Simulation summary

copper aluminum ditelluride (space group I-42d) / GLLB-SC / calculated ΔEg (smallest vertical gap minus band gap, GLLB-SC) 0.00 eV
Pt4Sb4Zr3 (space group P-43m) / GLLB-SC / calculated ΔEg (smallest vertical gap minus band gap, GLLB-SC) 0.21 eV
AsCa2I (space group R-3m) / GLLB-SC / calculated ΔEg (smallest vertical gap minus band gap, GLLB-SC) 0.33 eV